Simulation summary

Formula  Symmetry  Case  Functional  Remark  Result
indium(III) phosphide  F-43m, cubic  As_In at the In core of the 30° Shockley partial dislocation, Burgers vector 1/6⟨112⟩, line along ⟨110⟩, glide plane (111), core structure: glide set, with its core atoms paired along the line, one defect per 16.7 Å of line  HSE06 on r2SCAN geometries  the same calculation in r2SCAN missed its lab check in Si  Eb to the dislocation (q = 0, Eb > 0 attractive) 1.18 eV
silicon carbide  P63mc, hexagonal  Ge_Si at a 90° Si-core Shockley partial on the (0001) basal plane, 4H polytype, Burgers vector 1/3⟨1-100⟩, line along ⟨11-20⟩, glide plane (0001), core structure: glide set, with the single-period reconstruction, one defect per 12.3 Å of line  r²SCAN  this method missed its lab check in Si  dislocation binding energy for a Fermi level 0.51 eV above the valence band maximum, positive if attractive 0.33 eV; dislocation binding energy for a Fermi level 2.07 eV above the valence band maximum, positive if attractive 0.33 eV
gallium(III) nitride  P63mc, hexagonal  P_N at the perfect basal screw dislocation, Burgers vector 1/3⟨11-20⟩, line along ⟨11-20⟩, core structure: shuffle set, in the middle of a six-membered ring, one defect per 12.7 Å of line  r²SCAN  this method missed its lab check in Si  dislocation binding energy for a Fermi level 0.16 eV above the valence band maximum, positive if attractive 2.13 eV; dislocation binding energy for a Fermi level 2.15 eV above the valence band maximum, positive if attractive 1.05 eV
gallium antimonide  F-43m, cubic  interstitial Cu at the core of the 90° Shockley partial dislocation with Ga core atoms, Burgers vector 1/6⟨112⟩, line along ⟨110⟩, glide plane (111), core structure: glide set, with the double-period reconstruction, one defect per 17.3 Å of line  HSE06 on r2SCAN geometries  the same calculation in r2SCAN missed its lab check in Si; includes the potential of a charged line, which depends on the cell; an electronic state is unsure  dislocation binding energy for a Fermi level 0.1 eV above the valence band maximum, positive if attractive 0.73 eV; dislocation binding energy for a Fermi level 0.68 eV above the valence band maximum, positive if attractive 0.73 eV
gallium(III) arsenide  F-43m, cubic  vacancy on the Ga sublattice at the As core of the perfect 60° dislocation, Burgers vector 1/2⟨110⟩, line along ⟨110⟩, glide plane (111), core structure: glide set, with a 5/7 ring and a single period, one defect per 16.0 Å of line  r²SCAN  this method missed its lab check in Si; includes the potential of a charged line, which depends on the cell  dislocation binding energy for a Fermi level 0.16 eV above the valence band maximum, positive if attractive 2.60 eV; dislocation binding energy for a Fermi level 0.72 eV above the valence band maximum, positive if attractive 1.43 eV
tungsten  Im-3m, cubic  W-site P at an edge dislocation with b ∥ ⟨100⟩, Burgers vector b = ⟨100⟩, ξ = ⟨011⟩, glide on (011), linear defect density of 1 per 8.9 Å  RPBE on PBEsol geometries  the same calculation in r2SCAN missed its lab check  dislocation binding energy Eb (Eb > 0 means attraction) 3.11 eV
Si  Fd-3m  Cr on Si's site at the 90° Shockley partial, Burgers vector 1/6⟨112⟩, line along ⟨110⟩, glide plane (111), core structure: glide set, with the single-period reconstruction, one defect per 15.4 Å of line  HSE06 on r2SCAN geometries  the same calculation in r2SCAN missed its lab check  dislocation binding energy for a Fermi level 0.1 eV above the valence band maximum, positive if attractive 1.13 eV; dislocation binding energy for a Fermi level 0.98 eV above the valence band maximum, positive if attractive 1.58 eV
Nb  Im-3m  Pd on Nb's site at the 1/2⟨111⟩ edge dislocation, Burgers vector 1/2⟨111⟩, line along ⟨112⟩, glide plane (110), one defect per 8.0 Å of line  RPBE on PBEsol geometries  the same calculation in r2SCAN missed its lab check in other metals  dislocation binding energy Eb (Eb > 0 means attraction) 0.16 eV
germanium  Fd-3m, cubic  interstitial Li at the perfect screw dislocation, Burgers vector 1/2⟨110⟩, line along ⟨110⟩, core structure: glide set, reconstructed with a double period, one defect per 16.1 Å of line  HSE06 on r2SCAN geometries  the same calculation in r2SCAN missed its lab check in Si; the clean core has a lower form, which was corrected for; an electronic state is unsure  dislocation binding energy for a Fermi level 0.17 eV above the valence band maximum, positive if attractive 0.40 eV; dislocation binding energy for a Fermi level 0.42 eV above the valence band maximum, positive if attractive 0.40 eV
C  Fd-3m  Co on C's site at the 30° Shockley partial, Burgers vector 1/6⟨112⟩, line along ⟨110⟩, glide plane (111), core structure: glide set, with its core atoms paired along the line, one defect per 10.1 Å of line  HSE06 on r2SCAN geometries  the same calculation in r2SCAN missed its lab check in Si  dislocation binding energy for a Fermi level 0.07 eV above the valence band maximum, positive if attractive 1.51 eV; dislocation binding energy for a Fermi level 5.13 eV above the valence band maximum, positive if attractive 3.08 eV
aluminum antimonide  F-43m, cubic  C_Sb at the Sb core of the 30° Shockley partial dislocation, Burgers vector 1/6⟨112⟩, line along ⟨110⟩, glide plane (111), core structure: glide set, with its core atoms paired along the line, one defect per 17.5 Å of line  r²SCAN  this method missed its lab check in Si; includes the potential of a charged line, which depends on the cell  dislocation binding energy for a Fermi level 0.14 eV above the valence band maximum, positive if attractive 0.73 eV; dislocation binding energy for a Fermi level 0.78 eV above the valence band maximum, positive if attractive 0.73 eV
zinc sulphide  F-43m, cubic  interstitial Ag at the perfect screw dislocation, Burgers vector 1/2⟨110⟩, line along ⟨110⟩, core structure: shuffle set, in the middle of a six-membered ring, one defect per 15.2 Å of line  r²SCAN  this method missed its lab check in Si; the core shifts or is rebuilt, so it depends on the defects' spacing  Eb to the dislocation (q = +1, Eb > 0 attractive) 1.34 eV; Eb to the dislocation (q = 0, Eb > 0 attractive) 2.06 eV; Eb to the dislocation (q = -1, Eb > 0 attractive) 2.45 eV
AlAs  F-43m  Be on Al's site at the As core of the 90° Shockley partial, Burgers vector 1/6⟨112⟩, line along ⟨110⟩, glide plane (111), core structure: glide set, with the double-period reconstruction, one defect per 16.1 Å of line  r²SCAN  this method missed its lab check in Si; includes the potential of a charged line, which depends on the cell  Eb to the dislocation (q = -1, Eb > 0 attractive) 0.55 eV
zinc(II) selenide  F-43m, cubic  interstitial Cu at the core of the 30° Shockley partial dislocation with Zn core atoms, Burgers vector 1/6⟨112⟩, line along ⟨110⟩, glide plane (111), core structure: glide set, unreconstructed, one defect per 16.0 Å of line  dielectric-dependent r2SCAN hybrid on r2SCAN geometries  the same calculation in r2SCAN missed its lab check in Si; only the best place tried, as it's hardly bound or is repelled; includes the potential of a charged line, which depends on the cell  Eb to the dislocation (q = +1, Eb > 0 attractive) -0.06 eV
tantalum metal  Im-3m, cubic  Co_Ta at the 71° mixed 1/2⟨111⟩ dislocation, dislocation with b = 1/2⟨111⟩ lying along ⟨111⟩ in the (110) slip plane, defect–image distance 8.5 Å along the line  GGA-PBEsol  the same calculation in r2SCAN missed its lab check  dislocation binding energy Eb (Eb > 0 means attraction) 0.99 eV
BAs  F-43m  In on B's site at the B core of the 90° Shockley partial, Burgers vector 1/6⟨112⟩, line along ⟨110⟩, glide plane (111), core structure: glide set, with the double-period reconstruction, one defect per 13.5 Å of line  HSE06 on r2SCAN geometries  the same calculation in r2SCAN missed its lab check in Si  Eb to the dislocation (q = 0, Eb > 0 attractive) 1.49 eV